Task: estimate the HSE12 result for BiAsTe3 [P21/m].
Answer: calculated bandgap energy 0.98 eV

Q: What does PET-OMAD-S (machine-learned potential) give for AlTa$_4$W$_5$ [P4/mmm]?
A: The compression modulus is 229 GPa.

Q: What does r2SCAN give for Fe$_3$PtSi$_4$ [R3]?
A: The atomic volume is 11.7 Å³ per atom.

Q: What does optB88-vdW give for CrTe3 [P21/m]?
A: The net magnetic moment μ is 0.47 Bohr magnetons per atom.

Q: What does SevenNet-0 (machine-learned potential) give for YZnAl$_4$ [F$\bar{4}$3m]?
A: The softest optical mode frequency at q = 0 (negative if unstable) is 15.33 cm⁻¹.

Q: What does r2SCAN give for MgCu$_2$SnS$_4$ [P$\bar{4}$2m]?
A: The enthalpy of formation is -0.74 eV/atom.

Task: estimate the PBEsol result for Sc$_2$CoSn [P4/mmm].
Answer: ρ 6.061 g/cm3, mean nearest-neighbour (NN) spacing 2.798 angstrom, a-axis lattice constant 3.153 angstrom, cell length c 7.374 angstrom and average distance from the Sn site to its 14 nearest neighbors 3.210 angstrom

Task: estimate the DSH result for C$_{12}$H$_{12}$F$_{12}$ [P$\bar{1}$].
Answer: calculated bandgap energy 11.11 eV